First-principles data

Within SOGGA, a (110) slab of Sr₄ZnIn in P4/mmm, #123 (5.6 Å film) (remark: doubtful: it includes the strain energy of another functional's geometry) is found to have a γ_surf of 0.50 J m⁻².

A (100) slab of Ni₅Zn₂As in I4/mmm, #139 (7.2 Å film) was studied in r2SCAN+rVV10, where its γ_surf equals 2.06 J m⁻².